formula  symmetry  functional  result
rhombohedral Sr$_2$RhCu  R3m, No. 160  r2SCAN+rVV10  electrons per atom (filled shells, Rh 4d) 8.9; band centre from the Fermi level (filled shells, Rh 4d) -1.81 eV; electrons per atom (filled shells, Cu 3d) 9.8; band centre from the Fermi level (filled shells, Cu 3d) -2.95 eV
monoclinic Tl$_2$PbIn$_2$Br$_6$  C2/m, No. 12  r2SCAN+rVV10  electrons per atom (filled shells, In 5s) 1.9; band centre from the valence band top (filled shells, In 5s) -2.49 eV; electrons per atom (filled shells, In 5p) 0.9; electrons per atom (filled shells, Br 4p) 5.4; band centre from the valence band top (filled shells, Br 4p) -2.51 eV
monoclinic La$_4$C$_5$Cl$_2$  C2/m, No. 12  r2SCAN meta-GGA  electrons per atom (filled shells, La 5d) 1.8; band centre from the Fermi level (filled shells, La 5d) -3.43 eV; electrons per atom (filled shells, La 4f) 0.2; band centre from the Fermi level (filled shells, La 4f) -2.66 eV; electrons per atom (filled shells, C 2p) 3.0; band centre from the Fermi level (filled shells, C 2p) -4.38 eV
monoclinic Y$_6$ScIn$_2$  C2/m, No. 12  r2SCAN meta-GGA  electrons per atom (filled shells, In 5p) 2.5; band centre from the Fermi level (filled shells, In 5p) -1.87 eV
orthorhombic Y$_4$Rh$_3$Ga  Pmm2, No. 25  r2SCAN meta-GGA  electrons per atom (filled shells, Ga 4p) 2.3; band centre from the Fermi level (filled shells, Ga 4p) -2.13 eV
C2H5BrN6PbS  P21/c  r2SCAN+rVV10  electrons per atom (filled shells, N 2p) 3.6; band centre from the valence band top (filled shells, N 2p) -5.82 eV; electrons per atom (filled shells, H 1s) 0.5; band centre from the valence band top (filled shells, H 1s) -7.88 eV; electrons per atom (filled shells, S 3p) 4.3; band centre from the valence band top (filled shells, S 3p) -2.04 eV
BaCa2LaPd  P4/mmm  r2SCAN meta-GGA  electrons per atom (filled shells, Ba 5p) 6.0; band centre from the Fermi level (filled shells, Ba 5p) -14.54 eV; electrons per atom (filled shells, La 5d) 2.6; band centre from the Fermi level (filled shells, La 5d) -1.22 eV; electrons per atom (filled shells, La 4f) 0.1; band centre from the Fermi level (filled shells, La 4f) -2.11 eV
SrHfF6  Cmme  r2SCAN meta-GGA  electrons per atom (filled shells, Hf 5d) 1.4; band centre from the valence band top (filled shells, Hf 5d) -2.77 eV; electrons per atom (filled shells, F 2p) 5.6; band centre from the valence band top (filled shells, F 2p) -1.54 eV
tetragonal BaMgSn  P4/nmm, No. 129  r2SCAN meta-GGA  electrons per atom (filled shells, Ba 5p) 6.0; band centre from the Fermi level (filled shells, Ba 5p) -14.33 eV; electrons per atom (filled shells, Sn 5s) 1.7; band centre from the Fermi level (filled shells, Sn 5s) -7.22 eV; electrons per atom (filled shells, Sn 5p) 4.4; band centre from the Fermi level (filled shells, Sn 5p) -1.80 eV
orthorhombic TaCoNi$_{14}$  Amm2, No. 38  r2SCAN meta-GGA  electrons per atom (filled shells, Ta 5d) 4.2; band centre from the Fermi level (filled shells, Ta 5d) -3.78 eV; electrons per atom (filled shells, Co 3d) 7.8; band centre from the Fermi level (filled shells, Co 3d) -2.65 eV; electrons per atom (filled shells, Ni 3d) 8.8; band centre from the Fermi level (filled shells, Ni 3d) -2.29 eV
Y2CuSn  Amm2  r2SCAN meta-GGA  electrons per atom (filled shells, Y 4d) 2.0; band centre from the Fermi level (filled shells, Y 4d) -1.74 eV; electrons per atom (filled shells, Cu 3d) 9.7; band centre from the Fermi level (filled shells, Cu 3d) -3.04 eV; electrons per atom (filled shells, Sn 5s) 1.3; band centre from the Fermi level (filled shells, Sn 5s) -7.67 eV
tetragonal ScRhCuZn  I$\bar{4}$m2, No. 119  r2SCAN meta-GGA  electrons per atom (filled shells, Sc 3d) 2.0; band centre from the Fermi level (filled shells, Sc 3d) -2.53 eV; electrons per atom (filled shells, Rh 4d) 8.6; band centre from the Fermi level (filled shells, Rh 4d) -2.59 eV; electrons per atom (filled shells, Cu 3d) 9.7; band centre from the Fermi level (filled shells, Cu 3d) -3.53 eV
BiIrMg4  C2/c  r2SCAN meta-GGA  electrons per atom (filled shells, Ir 5d) 8.8; band centre from the Fermi level (filled shells, Ir 5d) -2.34 eV; electrons per atom (filled shells, Bi 6s) 1.9; band centre from the Fermi level (filled shells, Bi 6s) -11.26 eV; electrons per atom (filled shells, Bi 6p) 4.8; band centre from the Fermi level (filled shells, Bi 6p) -2.73 eV
orthorhombic LiBaMnO$_3$  Cmcm, No. 63  r2SCAN+U  electrons per atom (filled shells, Ba 5p) 5.9; band centre from the valence band top (filled shells, Ba 5p) -11.63 eV; electrons per atom (filled shells, Mn 3d) 5.0; band centre from the valence band top (filled shells, Mn 3d) -3.48 eV; electrons per atom (filled shells, O 2p) 5.2; band centre from the valence band top (filled shells, O 2p) -2.72 eV
monoclinic LaBi$_3$S$_6$  P2$_1$/m, No. 11  r2SCAN+rVV10  electrons per atom (filled shells, La 5d) 1.8; electrons per atom (filled shells, La 4f) 0.2; band centre from the valence band top (filled shells, La 4f) -1.56 eV; electrons per atom (filled shells, Bi 6s) 1.9; band centre from the valence band top (filled shells, Bi 6s) -9.97 eV; electrons per atom (filled shells, Bi 6p) 2.2
tetragonal La$_3$Nb$_2$P$_2$N$_4$  I4/mmm, No. 139  r2SCAN meta-GGA  electrons per atom (filled shells, La 5d) 1.6; band centre from the Fermi level (filled shells, La 5d) -3.43 eV; electrons per atom (filled shells, La 4f) 0.2; band centre from the Fermi level (filled shells, La 4f) -2.38 eV; electrons per atom (filled shells, Nb 4d) 3.2; band centre from the Fermi level (filled shells, Nb 4d) -3.98 eV
trigonal TlPbPuBr$_6$  P$\bar{3}$1c, No. 163  r2SCAN+U  electrons per atom (filled shells, Tl 6s) 2.0; band centre from the valence band top (filled shells, Tl 6s) -3.83 eV; electrons per atom (filled shells, Tl 6p) 0.7; electrons per atom (filled shells, Pb 6s) 2.0; band centre from the valence band top (filled shells, Pb 6s) -6.73 eV; electrons per atom (filled shells, Pb 6p) 1.3
orthorhombic Ta$_2$P$_3$Se$_8$  Pbam, No. 55  r2SCAN+rVV10  electrons per atom (filled shells, Ta 5d) 3.8; electrons per atom (filled shells, P 3p) 3.1; electrons per atom (filled shells, Se 4p) 4.2; band centre from the Fermi level (filled shells, Se 4p) -3.35 eV
orthorhombic TaRu$_6$In$_5$  Cmmm, No. 65  r2SCAN meta-GGA  electrons per atom (filled shells, In 5p) 2.0; band centre from the Fermi level (filled shells, In 5p) -3.53 eV
orthorhombic Sc$_2$HfS$_5$  Cmcm, No. 63  r2SCAN meta-GGA  electrons per atom (filled shells, Sc 3d) 1.6; electrons per atom (filled shells, Hf 5d) 2.6; electrons per atom (filled shells, S 3p) 4.8; band centre from the valence band top (filled shells, S 3p) -2.46 eV
BaCuIn4  Cmcm  r2SCAN meta-GGA  electrons per atom (filled shells, Ba 5p) 5.9; band centre from the Fermi level (filled shells, Ba 5p) -13.66 eV; electrons per atom (filled shells, Cu 3d) 9.7; band centre from the Fermi level (filled shells, Cu 3d) -3.28 eV; electrons per atom (filled shells, In 5s) 1.3; band centre from the Fermi level (filled shells, In 5s) -5.16 eV
tetragonal CuAu$_2$  I4/mmm, No. 139  r2SCAN meta-GGA  electrons per atom (filled shells, Cu 3d) 9.8; band centre from the Fermi level (filled shells, Cu 3d) -2.48 eV; electrons per atom (filled shells, Au 5d) 9.8; band centre from the Fermi level (filled shells, Au 5d) -4.60 eV
Ca2InGa  P4/mmm  r2SCAN meta-GGA  electrons per atom (filled shells, Ga 4p) 2.7; band centre from the Fermi level (filled shells, Ga 4p) -1.47 eV
Tl2PbGeCl6  C2/m  r2SCAN+rVV10  electrons per atom (filled shells, Tl 6s) 2.0; band centre from the valence band top (filled shells, Tl 6s) -4.55 eV; electrons per atom (filled shells, Tl 6p) 0.7; electrons per atom (filled shells, Pb 6s) 1.9; band centre from the valence band top (filled shells, Pb 6s) -7.22 eV; electrons per atom (filled shells, Pb 6p) 1.3
YBO3  Cmcm  r2SCAN meta-GGA  electrons per atom (filled shells, Y 4d) 1.1; band centre from the valence band top (filled shells, Y 4d) -3.11 eV; electrons per atom (filled shells, B 2p) 1.0; band centre from the valence band top (filled shells, B 2p) -4.26 eV; electrons per atom (filled shells, O 2p) 4.9; band centre from the valence band top (filled shells, O 2p) -2.57 eV
CsPb2ScBr8  P-1  r2SCAN+rVV10  electrons per atom (filled shells, Cs 5p) 6.0; band centre from the valence band top (filled shells, Cs 5p) -6.70 eV; electrons per atom (filled shells, Pb 6s) 2.0; band centre from the valence band top (filled shells, Pb 6s) -6.37 eV; electrons per atom (filled shells, Pb 6p) 1.4; electrons per atom (filled shells, Sc 3d) 1.5
Ba3Pd4Bi2Sb2  P-3m1  r2SCAN+rVV10  electrons per atom (filled shells, Ba 5p) 6.0; band centre from the Fermi level (filled shells, Ba 5p) -13.52 eV; electrons per atom (filled shells, Pd 4d) 9.4; band centre from the Fermi level (filled shells, Pd 4d) -2.85 eV; electrons per atom (filled shells, Bi 6s) 1.8; band centre from the Fermi level (filled shells, Bi 6s) -11.31 eV
monoclinic La$_2$In$_3$Si$_2$  C2/m, No. 12  r2SCAN meta-GGA  electrons per atom (filled shells, La 5d) 2.3; band centre from the Fermi level (filled shells, La 5d) -2.20 eV; electrons per atom (filled shells, La 4f) 0.1; band centre from the Fermi level (filled shells, La 4f) -1.59 eV; electrons per atom (filled shells, In 5s) 1.2; band centre from the Fermi level (filled shells, In 5s) -5.19 eV
orthorhombic FeTeSe  Pmn2$_1$, No. 31  r2SCAN meta-GGA  electrons per atom (filled shells, Fe 3d) 6.5; band centre from the Fermi level (filled shells, Fe 3d) -3.17 eV; electrons per atom (filled shells, Te 5s) 1.9; band centre from the Fermi level (filled shells, Te 5s) -11.75 eV; electrons per atom (filled shells, Te 5p) 4.3; band centre from the Fermi level (filled shells, Te 5p) -3.57 eV
triclinic K$_2$NaCa$_2$TiSi$_7$O$_{19}$(OH)  P$\bar{1}$, No. 2  r2SCAN meta-GGA  electrons per atom (filled shells, Si 3p) 0.9; band centre from the valence band top (filled shells, Si 3p) -4.43 eV; electrons per atom (filled shells, O 2p) 5.2; band centre from the valence band top (filled shells, O 2p) -2.50 eV
In2CrF5  P-1  r2SCAN+U  electrons per atom (filled shells, F 2p) 5.6; band centre from the valence band top (filled shells, F 2p) -6.02 eV
Rb3Ag2F6  I4/mmm  r2SCAN meta-GGA  electrons per atom (filled shells, Rb 4p) 6.0; band centre from the Fermi level (filled shells, Rb 4p) -9.23 eV; electrons per atom (filled shells, Ag 4d) 9.6; band centre from the Fermi level (filled shells, Ag 4d) -2.35 eV; electrons per atom (filled shells, F 2p) 5.7; band centre from the Fermi level (filled shells, F 2p) -3.26 eV